Computed values

Compound & Case & Functional & Remark & ¹⁷O quadrupole coupling C_Q (eQV_zz/h) [MHz] \\
\hline
amorphous InGaZnO4 of low density (5.53 g/cm³) & O atom (bonded to 1 In, 2 Ga and 1 Zn; 3.40 Å from the defect) at an O vacancy (charge +2; the missing O was bonded to 2 In, 1 Ga and 1 Zn; nearest metals Ga at 2.2 Å, In at 2.3 Å, In at 2.6 Å, Zn at 3.7 Å and Zn at 3.7 Å) & HSE06 on r2SCAN geometries & such values missed their lab check; a learned potential made the glass; includes a lasting rearrangement of the glass & -4.00 \\